{"formula": "monoclinic Na₄H₄ClF₇", "sg": "Cm, no. 8", "xc": "PET-MAD-S 1.6+D3(BJ) (machine-learned potential)", "V/N [Å3/atom]": 12}
{"formula": "monoclinic Cs₂CdGeS₂O₂", "sg": "C2, no. 5", "xc": "MACE-MPA-0 (machine-learned potential)", "V/N [Å3/atom]": 27}
{"formula": "TiMo2Si6", "sg": "C222", "xc": "r²SCAN", "V/N [Å3/atom]": 14}
{"formula": "monoclinic Mg₂Cd₈S₆Te₃Se", "sg": "Pm, no. 6", "xc": "r²SCAN", "V/N [Å3/atom]": 28}
{"formula": "tetragonal indium gallium tungsten oxide (InGaWO₆)", "sg": "P-42₁m, no. 113", "xc": "PET-OMat-S (machine-learned potential)", "V/N [Å3/atom]": 12}
{"formula": "orthorhombic tantalum vanadium rhenium silicide (Ta₃V₂Re₆Si)", "sg": "Cmmm, no. 65", "xc": "GGA-PBEsol", "V/N [Å3/atom]": 15}
{"formula": "orthorhombic Mg-Cd-Y-Ag compound Mg₂Cd₄Y₃Ag₃", "sg": "Imm2, no. 44", "xc": "GGA-PBEsol", "V/N [Å3/atom]": 21}
{"formula": "orthorhombic Pd₆MnCoPt₂Ni₁₄", "sg": "Fmm2, no. 42", "xc": "PET-OMat-S (machine-learned potential)", "V/N [Å3/atom]": 13}